At the DFT-HSE06 level, Al0.67Sc0.33N (wurtzite), Zn content 8.33% and Ti content 8.33% of cation sites (stress-free, one quasi-random Al24Sc16Ti4Zn4N48 cell, single domain) (remark: the same calculation in r2SCAN+rVV10 missed its lab check; uncertain, as one strain is very soft) shows a piezoelectric constant d31 of -13.1 pm/V and a piezoelectric constant d15 of -1.9 pm/V.
According to HSE06 ΔSCF on r2SCAN geometries, F on O's site next to Mg on Hf's site in monoclinic HfO2 (P21/c) (charge -1, on the O site with 3 Hf at 2.04 to 2.14 Å, atom: Hf with 6 O at 2.03 to 2.22 Å and 1 F at 2.13 Å, 2.1 Å from the defect) (remark: such values missed their lab check, which had only other elements; the frozen core may make Hf's shifts 10 to 20% too large) has a core-level Hf 4f binding-energy shift (relative to the perfect crystal) of 0.17 eV.
According to DFT-r2SCAN, the asymmetric 48.9° grain boundary (1 -4 0)/(-10 -2 7) (Σ51) in L12 Zr3Al (remark: not checked against measurements; may depend on the cell's size) has a grain boundary energy of 1.03 J/m².
According to B2GP-PLYP-D3(BJ)//ωB97X-D3(BJ), the gas-phase dissociative ionization e⁻ + Mg(EtCp)2 → Mg(EtCp) + EtCp⁺ + 2 e⁻ (remark: not checked against measurements; a ground state's spin is unsure) has a thermochemical threshold energy at 0 K of 11.26 eV.